Ir1 La2 Ni4 Sb3 in #115, Sn dopant on a Sb site (4-fold site), 8.33% Sn substitution | vdW-DF-C09 | density of states within about 0.4 eV of the Fermi level: 0.900 states/eV per atom